[WC] Ag (Fm-3m), point defect Zn_Ag, 1 in 27 (remark: doubtful: it includes the strain energy of another functional's geometry): substitution energy = -0.32 eV
[SevenNet-0 (machine-learned potential)] GeNi2 (P63/mmc), point defect Si_Ge, 1 in 12: substitution energy = -0.69 eV
[PET-OMat-S (machine-learned potential)] SnSi3Ge4 (P3m1), Bi substituting for Sn, 1 in 4: substitution energy = 0.80 eV
[DFT (PBE)] Ge11Si (P1), point defect P_Ge (site 7 of 11), 1 in 22 (remark: doubtful): substitution energy = 0.18 eV
[DFT (r2SCAN)] CoPtSi2 (Pmn21), Ga substituting for Pt, 1 in 8 (remark: doubtful: it includes the strain energy of another functional's geometry): substitution energy = 2.83 eV
[revTPSS] Ge2SiSn (Pm), point defect In_Si (site 1 of 3), 1 in 6 (remark: doubtful: it includes the strain energy of another functional's geometry): substitution energy = 0.44 eV
[RPBE] cubic O3W, point defect F_O, 1 in 24 (remark: doubtful: it includes the strain energy of another functional's geometry): substitution energy = -1.60 eV
[DFT (PBE)] Mo2Si6W (C222), point defect Ga_Si (next to 4 Mo, 5 Si and 1 W), 1 in 24 (remark: doubtful: it includes the strain energy of another functional's geometry): substitution energy = 0.16 eV
[DFT (PBE)] Ge2MgO5 (Pc), point defect N_O (site 2 of 10), 1 in 20: substitution energy = 4.51 eV
[AM05] Ir7Sc4Si6 (Im-3m), point defect Hf_Sc, 1 in 8 (remark: doubtful: it includes the strain energy of another functional's geometry): substitution energy = -0.05 eV
[PET-OMAD-S+D3(BJ) (machine-learned potential)] BaSrLiReO6 (F-43m), Tc substituting for Re, 1 in 4: substitution energy = 1.63 eV
[DFT (PBE)] In3Ga4P5As2 (Cm), Si substituting for As (next to 3 Ga and 1 In), 1 in 4: substitution energy = 1.46 eV
[DFT (PBEsol)] MoSi8W3 (P2/m), point defect Mn_W (site 1 of 2), 1 in 6: substitution energy = 0.42 eV
[BLYP] MnSe (C2/m), point defect Sb_Se, under +2% of biaxial strain in the (11-20) plane, 1 in 18 (remark: doubtful: it includes the strain energy of another functional's geometry): substitution energy = 2.57 eV
[optB86b-vdW] Hf2SSe2Te (P3m1), point defect Br_S, under +1.2% of biaxial strain in the (0001) plane (on the ordered crystal's own axes), 1 in 4: substitution energy = 0.41 eV
[PBE+D3(BJ)] Hf3S5Se (P3m1), point defect As_S (site 1 of 5), 1 in 20: substitution energy = 2.70 eV
[PET-OMAD-S (machine-learned potential)] La (I4/mmm), point defect Sr_La, 1 in 36 (remark: doubtful: it relaxed to a cell whose proportions differ from the given one's by over 8%): substitution energy = -0.51 eV
[PET-OMat-S (machine-learned potential)] BrClLi2 (Imma), point defect S_Br (site 1 of 2), 1 in 8: substitution energy = 2.20 eV
[MACE-MPA-0 (machine-learned potential)] WCrSi4 (C2/m), Mn substituting for Cr, 1 in 6: substitution energy = -0.09 eV
[DFT (PBEsol)] face-centered cubic Pd, point defect Pt_Pd, 1 in 27: substitution energy = -0.11 eV
[PET-OMat-S+D3(BJ) (machine-learned potential)] Pd3Si8Ti5 (Pm), point defect Ni_Pd (site 1 of 3), 1 in 6: substitution energy = 0.31 eV
[PBE+D3(BJ)] ZrSnS4 (P2/m), P substituting for S (next to 1 Sn and 2 Zr), 1 in 16: substitution energy = 1.81 eV
[DFT (r2SCAN)] WMoO6 (Pm), Ta substituting for W, 1 in 4 (remark: doubtful: it includes the strain energy of another functional's geometry): substitution energy = -0.25 eV
[DFT (LDA)] Al2InS6Sc (R3), point defect Hg_Al (site 1 of 2), 1 in 8 (remark: doubtful: it includes the strain energy of another functional's geometry): substitution energy = 3.82 eV
[DFT (LDA)] NaSn2 (C2/m), point defect Ge_Sn (site 2 of 5), 1 in 16 (remark: doubtful: it includes the strain energy of another functional's geometry): substitution energy = 0.22 eV
[PBEsol+D3(BJ)] N4Si2Sn (P21/m), point defect Sb_Si (site 2 of 2), 1 in 8 (remark: doubtful: it includes the strain energy of another functional's geometry): substitution energy = 6.20 eV
[DFT (LDA)] C3GeTi4 (P-43m), point defect Sb_Ge, 1 in 4: substitution energy = -0.04 eV
[DFT (PBE)] HfTi2N3 (P-3m1), O substituting for N (next to 3 Hf and 3 Ti), 1 in 12: substitution energy = -1.38 eV
[DFT (LDA)] MgCd2Zn3O6 (P3m1), Al substituting for Zn (site 2 of 3), 1 in 9 (remark: doubtful: it includes the strain energy of another functional's geometry): substitution energy = -3.83 eV
[r²SCAN+rVV10] AlIn2N3 (P3m1), point defect Hg_Al, 1 in 4 (remark: doubtful: it includes the strain energy of another functional's geometry): substitution energy = 5.74 eV
[DFT (LDA)] Se2TaTe2W (P3m1), point defect Sb_Se (next to 3 W), 1 in 8 (remark: doubtful: it includes the strain energy of another functional's geometry): substitution energy = 1.72 eV
[SCAN] Ge3Si2Sn5 (Cm), point defect Sb_Sn (next to 4 Sn), 1 in 15 (remark: doubtful: it includes the strain energy of another functional's geometry): substitution energy = 0.38 eV